Calculated properties

tetragonal magnesium thiogallate (space group P-42m)
functional: GGA-PBEsol
bulk modulus: 48 GPa

In3P2Sb (space group Imm2)
functional: GGA-PBEsol
bulk modulus: 57 GPa

Cd2Hg5Te7 (space group R3m)
functional: Stillinger-Weber (force field)
bulk modulus: 42 GPa

trigonal CsKZrF6 (space group P312)
functional: GGA-PBEsol
bulk modulus: 16 GPa

trigonal InAl2As2Sb (space group P3m1)
functional: GGA-PBEsol
bulk modulus: 59 GPa

Hf2GaC (space group P63/mmc)
functional: GGA-PBEsol
bulk modulus: 149 GPa

Sr6SSe3Te2 (space group C2/m)
functional: PET-OMAD-S+D3(BJ) (machine-learned potential)
bulk modulus: 42 GPa

Zr3VRu4 (space group Im-3m)
functional: HISS
bulk modulus: 225 GPa

rhombohedral SrMgS2O8 (space group R-3)
functional: PET-MAD-S 1.6+D3(BJ) (machine-learned potential)
bulk modulus: 69 GPa

Zr4AlGa (space group I422)
functional: PET-OMAD-S (machine-learned potential)
bulk modulus: 92 GPa

tetragonal FePt2Zn (space group P4/mmm)
functional: GGA-PBEsol
bulk modulus: 217 GPa

monoclinic Ta4Pt (space group C2/m)
functional: PET-OMat-S (machine-learned potential)
bulk modulus: 203 GPa

tetragonal Ni2WCu (space group P4/mmm)
functional: GGA-PBEsol
bulk modulus: 229 GPa

hexagonal BaMgOS (space group P63mc)
functional: HSE
bulk modulus: 56 GPa

orthorhombic Ta3MoW4 (space group Cmmm)
functional: PET-MAD-S 1.6 (machine-learned potential)
bulk modulus: 192 GPa

rhombohedral LiCu2Rh3S6 (space group R-3)
functional: GGA-PBEsol
bulk modulus: 117 GPa

A15 Nb3Te
functional: r²SCAN
bulk modulus: 179 GPa

tetragonal YRhCuSi2 (space group I-4m2)
functional: HSE
bulk modulus: 141 GPa

LiZrPdIn (space group F-43m)
functional: PET-OMAD-S (machine-learned potential)
bulk modulus: 107 GPa

tetragonal strontium chromate (space group I41/amd)
functional: PET-MAD-S 1.6 (machine-learned potential)
bulk modulus: 67 GPa

tetragonal W2Al (space group I4/mmm)
functional: HSE
bulk modulus: 233 GPa

trigonal GaSiO3 (space group P-31m)
functional: PET-OMat-S (machine-learned potential)
bulk modulus: 137 GPa

tetragonal TiVAl2 (space group I4/mmm)
functional: PET-MAD-S 1.6 (machine-learned potential)
bulk modulus: 121 GPa

hexagonal Hf4AuC2P (space group P-6m2)
functional: PET-OMat-S (machine-learned potential)
bulk modulus: 167 GPa

monoclinic barium antimonate (space group C2/m)
functional: HISS
bulk modulus: 94 GPa

monoclinic BiAsSeTe2 (space group P2/m)
functional: rVV10
bulk modulus: 35 GPa

rhombohedral Sr2AuAs (space group R3m)
functional: GGA-PBEsol
bulk modulus: 32 GPa

monoclinic Y4GeO8 (space group C2/m)
functional: MACE-MPA-0 (machine-learned potential)
bulk modulus: 128 GPa

triclinic CuAgZnSiSTe3 (space group P1)
functional: HISS
bulk modulus: 56 GPa

NbNi2 (space group Immm)
functional: GGA-PBEsol
bulk modulus: 219 GPa

rhombohedral Ta2W5 (space group R-3m)
functional: EAM (force field)
bulk modulus: 269 GPa

rhombohedral Li3NbSe3Te (space group R3m)
functional: GGA-PBEsol
bulk modulus: 9 GPa